DFT results

- hydroxylated monoclinic HfO2(-111) surface with 2.3 terminal and 2.3 bridging OH groups per nm², reaction O-[C3H9Si]* + MoO2Cl2 → O-MoOCl2(O[C3H9Si])* at a full inhibitor layer of (dimethylamino)trimethylsilane (bound by SiMe3(NMe2) + H* → SiC3H9* + C2H7N; 3.1 per nm²), less one molecule per cell,, 1.31 nm² cell, gas at 10 Pa: transition-state theory on ωB97M-V//r2SCAN+rVV10 (remark: not checked against measurements; a higher saddle may lie on the way; the reference layer relaxed to a lower form; with estimated vibrations) Arrhenius parameter Ea for the rate constant from the adsorbed state at 400 °C 1.07 eV, log10 of the surface reaction rate constant relative to the adsorbed state, k in s⁻¹, T = 400 °C 5.2, base-10 logarithm of the reverse rate coefficient in s⁻¹ at 400 °C 6.6, log10 of the one-way (forward) rate per site in s⁻¹ at 400 °C, with no reverse reaction 4.1
- TiN (100), bare, reaction RuO4 → RuO3* + O* at a full inhibitor layer of (dimethylamino)dimethyl(octyl)silane (bound by SiMe2(nOct)(NMe2) → SiC12H28N* + ½ H2; 1.1 per nm²), 1.78 nm² cell, gas at 10 Pa: transition-state theory on rev-vdW-DF2//r2SCAN+rVV10 (remark: not checked against measurements; from a constrained structure, not a true saddle; other bonds change too; with estimated vibrations) lg(r_net / s⁻¹) per site, competing pathways excluded, T = 150 °C 4.3, lg(r_net / s⁻¹) per site, competing pathways excluded, T = 250 °C 4.3, lg(r_net / s⁻¹) per site, competing pathways excluded, T = 350 °C 4.2